Simulation summary

optB86b-vdW run on homobilayer of antiparallel GaSe-type AlTe in the AbbA CbbC configuration, sites labeled bottom to top, uppercase for anions and lowercase for cations (remark: not checked against measurements) finished: rigid-layer shear (C) mode frequency = 13.9 cm-1, interlayer breathing mode frequency in the rigid-layer approximation = 23.5 cm-1
DD-r2SCAN run on aluminium nitride (AlN), complex formed by Al-site Zn and a vacant N site, total magnetization (μB): 0 for q = +2, 1 for q = +1 (remark: such values missed their lab check) finished: spectral width of the emission at T = 0 K (e⁻ capture, initial q = +2) = 0.55 eV